Calculated properties

| Compound | Space group | System | Functional | Remark | Result |
|---|---|---|---|---|---|
| ordered In₀.₄Ga₀.₆As | R3m, no. 160 | - | DFT (PBEsol) | - | V/N 24.9 Å3/atom |
| ordered Cd₀.₅Zn₀.₅S | P3m1, no. 156 | neutral Cd vacancy (V_Cd) (site 4 of 4), 48-atom cell | SCAN | doubtful: the moment doesn't fit the electron count, so bands are partly filled on this k-mesh | cell spin magnetic moment 1.471 Bohr magnetons; max. atomic spin moment ms 0.252 Bohr magnetons |
| La₂FeCoSi₂ | P4̄m2, no. 115 | Pt-for-Co substitution (Pt_Co), 1 in 4 | DFT (PBEsol) | - | energy of substitution -0.77 eV |
| Au₂Cu | P3̄m1, no. 164 | (0001) face, 6.6 Å film | LDA (VWN) | doubtful: it includes the strain energy of another functional's geometry | surface energy σ 0.97 J/m^2 |
| TiTaC₂ | R3̄m, no. 166 | - | DFT (PBEsol) | - | enthalpy of formation -0.84 eV atom⁻¹ |
| Cd₂ZnSeTe₂ | P3m1, no. 156 | - | DFT (PBEsol) | - | enthalpy of formation -0.42 eV atom⁻¹ |
| MgBC | P6̄m2, no. 187 | Cl-for-B substitution (Cl_B), 8.33% Cl | DFT (PBEsol) | - | cell parameter a 2.932 Å; c lattice constant 3.650 Å; mean dopant–neighbour distance over the 3 closest atoms 2.189 Å; ΔV/V (per-atom volumes) 5.471 % |
| LiInSnO₄ | Pmc2₁, no. 26 | - | DFT (PBEsol) | - | calculated largest Eg near the Fermi energy 1.775 eV; calculated energy gap between occupied and unoccupied states 1.775 eV |